Calculated properties

Q: What does transition-state theory on optB88-vdW//r2SCAN+rVV10 give for the reaction [C4H9S]* + SiH3(NiPr2) → NiPr2* + [C4H9S]SiH3 (SiH3(NiPr2) = (diisopropylamino)silane) at a full inhibitor layer of butanethiol (bound by BuSH → C4H9S* + ½ H2; 6.1 per nm²) on bare W(110) (1.48 nm² cell, gas at 10 Pa) (remark: not checked against measurements; from a constrained structure, not a true saddle; with estimated vibrations)?
A: The log10 of the rate constant of the reaction from the adsorbed state in s⁻¹ (250 °C) is -67.7.

Q: What does transition-state theory on rev-vdW-DF2//r2SCAN+rVV10 give for the reaction SiMe2(nOct)(NMe2) → SiMe2(nOct)* + NMe2* (SiMe2(nOct)(NMe2) = (dimethylamino)dimethyl(octyl)silane) on clean TiN(100) (at a gas pressure of 10 Pa, in a 1.78 nm² simulation cell) (remark: this method missed its lab check on sticking probabilities; crowded by its periodic images; with estimated vibrations)?
A: The log10 of the rate constant of the reaction from the adsorbed state in s⁻¹ (250 °C) is -1.3.

Task: estimate the transition-state theory on rev-vdW-DF2//r2SCAN+rVV10 result for the reaction [C4H9S]* + Ru(EtCp)2 → EtCp* + [C4H9S]Ru(EtCp) (Ru(EtCp)2 = bis(ethylcyclopentadienyl)ruthenium) at a full inhibitor layer of butanethiol (bound by BuSH → C4H9S* + H*; 4.4 per nm²) on NiSi(010) (bare, space group Pnma, shortest axis b) (at a gas pressure of 10 Pa, in a 1.13 nm² simulation cell) (remark: not checked against measurements; from a constrained structure, not a true saddle; the slab has a lower form; with estimated vibrations).
Answer: log10 of the rate constant of the reaction from the adsorbed state in s⁻¹ (250 °C) -38.9

Q: What does transition-state theory on rev-vdW-DF2//r2SCAN+rVV10 give for the reaction Ru(tmm)(CO)2* + H2 → RuH(CO)2(tmm·H)* (and then RuC6H8O2 leaves to the gas) on amorphous HfO2 with 6.7 OH per nm², carrying the product of Ru(tmm)(CO)3 → Ru(tmm)(CO)2* + CO (1.19 nm² cell, gas at 10 Pa) (remark: not checked against measurements; one patch of a glass that a learned potential made)?
A: The log10 of the rate constant of the reaction from the adsorbed state in s⁻¹ (250 °C) is 5.1.

Task: estimate the transition-state theory on optB88-vdW//r2SCAN+rVV10 result for the reaction Hf(MeCp)2Me(OMe) → Hf(MeCp)2Me* + OMe* (Hf(MeCp)2Me(OMe) = methoxo(methyl)bis(methylcyclopentadienyl)hafnium) on bare C54-TiSi2(001) (1.57 nm² cell, gas at 10 Pa) (remark: r2SCAN+rVV10 missed its lab check on sticking probabilities; a lower, reacted state exists; the saddle may be that of another motion; the slab has a lower form).
Answer: log10 of the rate constant of the reaction from the adsorbed state in s⁻¹ (250 °C) 10.4

Task: estimate the transition-state theory on rev-vdW-DF2//r2SCAN+rVV10 result for the reaction O-H* + Si(nBu)(OH)3 → O-Si(nBu)(OH)2* + H2O (Si(nBu)(OH)3 = butyltrihydroxysilane) on methylated amorphous SiO2 (a model of SiOCH), with 2.8 Si-CH3 and 1.4 OH per nm² (1.45 nm² cell, gas at 10 Pa) (remark: this method missed its lab check on sticking probabilities; one patch of a glass that a learned potential made; the slab may have a lower form).
Answer: log10 of the rate constant of the reaction from the adsorbed state in s⁻¹ (250 °C) -1.1

Task: estimate the transition-state theory on rev-vdW-DF2//r2SCAN+rVV10 result for the reaction [C5H14NSi]* + HfCl4 → Cl* + [C5H14NSi]HfCl3* at a full inhibitor layer of (dimethylamino)trimethylsilane (bound by SiMe3(NMe2) → SiC5H14N* + ½ H2; 2.2 per nm²) on clean ruthenium (10-10) surface (at a gas pressure of 10 Pa, in a 0.92 nm² simulation cell) (remark: not checked against measurements; from a constrained structure, not a true saddle; its electronic state is in doubt; r2SCAN+rVV10's magnetism here may be an artefact; with estimated vibrations).
Answer: log10 of the rate constant of the reaction from the adsorbed state in s⁻¹ (250 °C) 8.7

Q: What does transition-state theory on optB88-vdW//r2SCAN+rVV10 give for the reaction Mo(PhEt)2 → C16H19Mo* + H* (by C-H scission; Mo(PhEt)2 = bis(ethylbenzene)molybdenum) on amorphous MoO3 with an OH density of 4.1 nm⁻², as a model of native Mo oxide (at a gas pressure of 10 Pa, in a 1.46 nm² simulation cell) (remark: r2SCAN+rVV10 missed its lab check on sticking probabilities; a higher saddle may lie on the way; a lower path may exist; one patch of a glass that a learned potential made; with estimated vibrations)?
A: The log10 of the rate constant of the reaction from the adsorbed state in s⁻¹ (250 °C) is -10.8.

Task: estimate the transition-state theory on rev-vdW-DF2//r2SCAN+rVV10 result for the reaction Si(nPr)(OMe)3 → Si(nPr)(OMe)2* + OMe* (with one of the surface's OH pulled off it and onto the Si in the product's settled form, so that the unit has no bond to the surface; Si(nPr)(OMe)3 = trimethoxy(propyl)silane) on Cu2O(100) with a bridging OH density of 5.6 nm⁻², as a model of the native oxide on Cu (at a gas pressure of 10 Pa, in a 1.43 nm² simulation cell) (remark: this method missed its lab check on sticking probabilities; a lower path may exist; with estimated vibrations).
Answer: log10 of the rate constant of the reaction from the adsorbed state in s⁻¹ (250 °C) -0.5

Q: What does transition-state theory on optB88-vdW//r2SCAN+rVV10 give for the reaction HfCl4 → HfCl3* + Cl* at a full inhibitor layer of isopropanol (bound by iPrOH → C3H7O* + ½ H2; 3.4 per nm²) on bare Cu(111) (1.48 nm² cell, gas at 10 Pa) (remark: not checked against measurements; from a constrained structure, not a true saddle; includes a rearrangement of the surface; the inhibitors move aside, over an unknown barrier; the top may be a constrained point on the way into the layer; with estimated vibrations)?
A: The log10 of the rate constant of the reaction from the adsorbed state in s⁻¹ (250 °C) is 9.1.

Task: estimate the transition-state theory on optB88-vdW//r2SCAN+rVV10 result for the reaction [C6H5N]H* + Hf(NMe2)4 → [C6H5N]Hf(NMe2)3* + HNMe2 (Hf(NMe2)4 = tetrakis(dimethylamido)hafnium) at a full inhibitor layer of aniline (bound by aniline → C6H6N* + H*; 3.6 per nm²) on bare CoSi2(111), ending in a Si-Co-Si trilayer (1.10 nm² cell, gas at 10 Pa) (remark: not checked against measurements; from a constrained structure, not a true saddle; with estimated vibrations).
Answer: log10 of the rate constant of the reaction from the adsorbed state in s⁻¹ (250 °C) -48.4

Task: estimate the transition-state theory on rev-vdW-DF2//r2SCAN+rVV10 result for the reaction Zr(NMe2)4 → Zr(NMe2)3* + NMe2* (Zr(NMe2)4 = tetrakis(dimethylamido)zirconium) at a full inhibitor layer of butanethiol (bound by BuSH + OH* → C4H9S* + H2O; 3.0 per nm²), less one molecule per cell, on hydroxylated monoclinic ZrO2(-111) facet bearing 4.5 bridging OH groups per square nanometer (at a gas pressure of 10 Pa, in a 1.33 nm² simulation cell) (remark: not checked against measurements; a lower path may exist; from a constrained structure, not a true saddle; the rate leaves out the wait in a deeper state, so may be far too fast; the top may be a constrained point on the way into the layer; the top of the way in, as none of the reaction's own was located; with estimated vibrations).
Answer: log10 of the rate constant of the reaction from the adsorbed state in s⁻¹ (250 °C) 7.2

Task: estimate the transition-state theory on optB88-vdW//r2SCAN+rVV10 result for the reaction WOCl4 → WOCl3* + Cl* at a full inhibitor layer of aniline (bound by aniline + OH* → C6H6N* + H2O; 4.5 per nm²) on amorphous Al2O3 film surface with an areal OH density of 7.2/nm² (at a gas pressure of 10 Pa, in a 1.11 nm² simulation cell) (remark: not checked against measurements; from a constrained structure, not a true saddle; one patch of a glass that a learned potential made; the slab has a lower form; with estimated vibrations).
Answer: log10 of the rate constant of the reaction from the adsorbed state in s⁻¹ (400 °C) -22.2

Q: What does transition-state theory on rev-vdW-DF2//r2SCAN+rVV10 give for the reaction N-H* + Mo(PhEt)2 → N-Mo(PhEt)(PhEt·H)* (Mo(PhEt)2 = bis(ethylbenzene)molybdenum) on β-Si3N4(0001) surface terminated with 6.0 OH nm⁻² and 6.0 NH nm⁻² (at a gas pressure of 10 Pa, in a 1.50 nm² simulation cell) (remark: this method missed its lab check on sticking probabilities; a lower path may exist; a structure isn't fully relaxed; its electronic state is in doubt; the slab has a lower form; with estimated vibrations)?
A: The log10 of the rate constant of the reaction from the adsorbed state in s⁻¹ (250 °C) is -34.7.

Q: What does transition-state theory on rev-vdW-DF2//r2SCAN+rVV10 give for the reaction O-[C3H9Si]* + Ru(EtCp)2 → O-Ru(EtCp)* + [C3H9Si]EtCp (Ru(EtCp)2 = bis(ethylcyclopentadienyl)ruthenium) at a full inhibitor layer of (dimethylamino)trimethylsilane (bound by SiMe3(NMe2) + H* → SiC3H9* + C2H7N; 2.8 per nm²) on hydroxylated wz-ZnO(0001) slab with a bridging OH surface density of 5.6 nm⁻² (at a gas pressure of 10 Pa, in a 1.44 nm² simulation cell) (remark: not checked against measurements; from a constrained structure, not a true saddle; the polar slab has an unscreened field; with estimated vibrations)?
A: The log10 of the rate constant of the reaction from the adsorbed state in s⁻¹ (250 °C) is -43.6.

Task: estimate the transition-state theory on rev-vdW-DF2//r2SCAN+rVV10 result for the reaction Hf(NMe2)4 → C8H23HfN4* + H* (by C-H scission; Hf(NMe2)4 = tetrakis(dimethylamido)hafnium) at a full inhibitor layer of butanethiol (bound by BuSH → C4H9S* + ½ H2; 7.0 per nm²) on bare Rh(111) (0.99 nm² cell, gas at 10 Pa) (remark: not checked against measurements; a surface atom is drawn up, over an unknown barrier; from a constrained structure, not a true saddle; its electronic state is in doubt; r2SCAN+rVV10's magnetism here may be an artefact; with estimated vibrations).
Answer: log10 of the rate constant of the reaction from the adsorbed state in s⁻¹ (250 °C) -63.4

Task: estimate the transition-state theory on rev-vdW-DF2//r2SCAN+rVV10 result for the reaction [C4H9S]* + MoF6 → F* + [C4H9S]MoF5* at a full inhibitor layer of butanethiol (bound by BuSH → C4H9S* + ½ H2; 5.9 per nm²) on clean molybdenum (110) surface (at a gas pressure of 10 Pa, in a 1.54 nm² simulation cell) (remark: not checked against measurements; each molecule is taken to wait as the bound ion; from a constrained structure, not a true saddle; the adsorbed precursor is ionized, so this holds only at about one per cell; the top may be a constrained point on the way into the layer; with estimated vibrations).
Answer: log10 of the rate constant of the reaction from the adsorbed state in s⁻¹ (400 °C) -3.0

Task: estimate the transition-state theory on optB88-vdW//r2SCAN+rVV10 result for the reaction Si2H6 → SiH3* + SiH3* on Ge(100)-(2×1), with one H on each dimer atom (1.28 nm² cell, gas at 10 Pa) (remark: r2SCAN+rVV10 missed its lab check on sticking probabilities; a lower path may exist; with estimated vibrations).
Answer: log10 of the rate constant of the reaction from the adsorbed state in s⁻¹ (250 °C) -9.9

Q: What does transition-state theory on optB88-vdW//r2SCAN+rVV10 give for the reaction Ru(EtCp)(dmpd) → C14H19Ru* + H* (by C-H scission; Ru(EtCp)(dmpd) = (2,4-dimethylpentadienyl)(ethylcyclopentadienyl)ruthenium) on a-WO3 with 4.1 OH/nm² (W native oxide model) (at a gas pressure of 10 Pa, in a 1.46 nm² simulation cell) (remark: r2SCAN+rVV10 missed its lab check on sticking probabilities; an upper limit; from a constrained structure, not a true saddle; one patch of a glass that a learned potential made; with estimated vibrations)?
A: The log10 of the rate constant of the reaction from the adsorbed state in s⁻¹ (250 °C) is -7.2.

Task: estimate the transition-state theory on optB88-vdW//r2SCAN+rVV10 result for the reaction O-[C3H9Si]* + MoO2Cl2 → O-MoOCl2(O[C3H9Si])* at a full inhibitor layer of (dimethylamino)trimethylsilane (bound by SiMe3(NMe2) + H* → SiC3H9* + C2H7N; 3.3 per nm²), less one molecule per cell, on OH/H-terminated Si0.5Ge0.5(100) (Si-OH and Ge-H on every dimer, alternating from side to side along the row) (at a gas pressure of 10 Pa, in a 1.22 nm² simulation cell) (remark: not checked against measurements; one random arrangement of the alloy; with estimated vibrations).
Answer: log10 of the rate constant of the reaction from the adsorbed state in s⁻¹ (400 °C) 0.2

Q: What does transition-state theory on HSE06-D3(BJ)//r2SCAN+rVV10 give for the reaction N-H* + Hf(NMe2)4 → N-Hf(NMe2)3* + HNMe2 (Hf(NMe2)4 = tetrakis(dimethylamido)hafnium) at a full inhibitor layer of (dimethylamino)trimethylsilane (bound by SiMe3(NMe2) + H* → SiC3H9* + C2H7N; 2.5 per nm²), less one molecule per cell, on amorphous Si2N2O slab bearing NH2 (1.7 nm⁻²), OH (3.4 nm⁻²) and NH (3.4 nm⁻²) (at a gas pressure of 10 Pa, in a 1.18 nm² simulation cell) (remark: not checked against measurements; its edge-sharing tetrahedra may be unusually reactive; one patch of a glass that a learned potential made; the slab has a lower form; with estimated vibrations)?
A: The log10 of the rate constant of the reaction from the adsorbed state in s⁻¹ (250 °C) is -8.6.

Task: estimate the transition-state theory on optB88-vdW//r2SCAN+rVV10 result for the reaction Ru(CO)3(chd·H)* + H2 → RuH(CO)3(chd·H)* + H* (with that H on an atom that held the fragment) on amorphous TiO2 with 4.1 OH per nm², carrying the product of O-H* + Ru(chd)(CO)3 → O-Ru(CO)3(chd·H)* (at a gas pressure of 10 Pa, in a 1.46 nm² simulation cell) (remark: not checked against measurements; one patch of a glass that a learned potential made; the saddle may be that of another motion; with estimated vibrations).
Answer: log10 of the rate constant of the reaction from the adsorbed state in s⁻¹ (250 °C) 0.4

Task: estimate the transition-state theory on rev-vdW-DF2//r2SCAN+rVV10 result for the reaction MoF6 → MoF5* + F* on GaN(0001) with every outermost Ga atom capped, 75% by OH and 25% by H2O (at a gas pressure of 10 Pa, in a 1.05 nm² simulation cell) (remark: this method missed its lab check on sticking probabilities; includes a surface proton's move; other bonds change too; the polar slab has an unscreened field; the saddle may be that of another motion; the slab has a lower form; with estimated vibrations).
Answer: log10 of the rate constant of the reaction from the adsorbed state in s⁻¹ (250 °C) 1.7

Q: What does transition-state theory on rev-vdW-DF2//r2SCAN+rVV10 give for the reaction MoO2Cl2 → MoO2Cl* + Cl* at a full inhibitor layer of aniline (bound by aniline → aniline*; 1.3 per nm²) on clean iridium (111) surface (at a gas pressure of 10 Pa, in a 1.59 nm² simulation cell) (remark: not checked against measurements; with estimated vibrations)?
A: The log10 of the rate constant of the reaction from the adsorbed state in s⁻¹ (400 °C) is 12.8.

Q: What does transition-state theory on ωB97M-V//r2SCAN+rVV10 give for the reaction Si-H* + Ru(dmbd)(CO)3 → Si-Ru(CO)3(dmbd·H)* (Ru(dmbd)(CO)3 = tricarbonyl(2,3-dimethylbutadiene)ruthenium) on H/Si(110) (1 H on each first-layer Si) (at a gas pressure of 10 Pa, in a 1.25 nm² simulation cell) (remark: r2SCAN+rVV10 missed its lab check on sticking probabilities; with estimated vibrations)?
A: The log10 of the rate constant of the reaction from the adsorbed state in s⁻¹ (250 °C) is -1.1.